Simulation summary

Q: What does r²SCAN give for an O atom (bonded to 3 In and 1 Zn; 3.33 Å from the defect) at an O vacancy holding one H (charge +1; as H on metal; the missing O was bonded to 1 In, 2 Ga and 1 Zn; nearest metals Ga at 1.8 Å, Zn at 2.1 Å, In at 2.3 Å, Ga at 2.3 Å and Ga at 3.4 Å) in InGaZnO4 in the amorphous phase (remark: such values missed their lab check; a learned potential made the glass)?
A: The quadrupole coupling C_Q of ¹⁷O is 2.89 MHz and the field-gradient asymmetry η is 0.43.